Compound & Space group & System & Theory & Remark & Result \\
\hline
IrCo5Ni4 & P3m1 & - & r2SCAN-L & doubtful: it includes the strain energy of another functional's geometry & E_f 0.06 eV/atom \\
Co1 Mn3 & No. 194 & at a pressure of 2 GPa & DFT (LDA) & - & mean density of states in a window of roughly ±0.2 eV centred on E_F 1.124 states/eV per atom \\
Cu3Al & P63/mmc & -2.25% biaxial strain in the (10-10) plane & r2SCAN-L & - & mean density of states in a window of roughly ±0.2 eV centred on E_F 0.307 states/eV per atom \\
Ni2 Te6 V1 & No. 12 & - & HSE06+D3(BJ) & - & mean density of states in a window of roughly ±0.2 eV centred on E_F 0.256 states/eV per atom; spin polarization ratio near the Fermi energy 29.73 %; largest local spin magnetic moment μ_spin 2.025 Bohr magnetons \\
C₁₆H₁₁ClO & No. 1 & +1% biaxial strain parallel to (001) & r2SCAN+D3(BJ)-ATM & - & computed bandgap energy 2.41 eV \\
Ga4 Ni1 Ru2 Y1 & No. 166 & - & SevenNet-l3i5 (machine-learned potential) & - & bulk modulus 118 GPa \\
Se2 Te1 Zn3 & No. 119 & +3% axial strain in the [100] direction & PBE0-1/3 & - & strong optical absorption onset E_onset at 10 μm⁻¹ 4.263 eV; reflectance (589 nm) 18.07 %; refractive index n (λ = 589 nm) 2.479; extinction coefficient k at 589 nm 0.000; refractive index n (λ = 193 nm) 3.091; extinction coefficient k at 193 nm 1.232 \\
Ta3Ti5 & R32 & - & MACE-MPA-0 (machine-learned potential) & - & lowest zone-centre optic mode frequency (negative when imaginary) 60.81 cm⁻¹ \\
zinc-blende beryllium sulfide & - & -1.5% biaxial strain parallel to (111) & DD-RSH-CAM & - & computed minimum direct band gap 7.092 eV \\
Al1 Co3 Nb2 & No. 123 & +4.5% biaxial strain parallel to (110) & OFR2 & - & mean density of states in a window of roughly ±0.2 eV centred on E_F 0.902 states/eV per atom \\
Co8 Pt1 & No. 139 & -0.5% axial strain in the [110] direction & DFT-r2SCAN & - & mean density of states in a window of roughly ±0.2 eV centred on E_F 0.786 states/eV per atom; spin polarization ratio near the Fermi energy -67.66 %; largest local spin magnetic moment μ_spin 1.890 Bohr magnetons \\
Mo2 S1 Se3 & No. 8 & - & vdW-DF2 & - & volume per atom 23.3 A^3/atom \\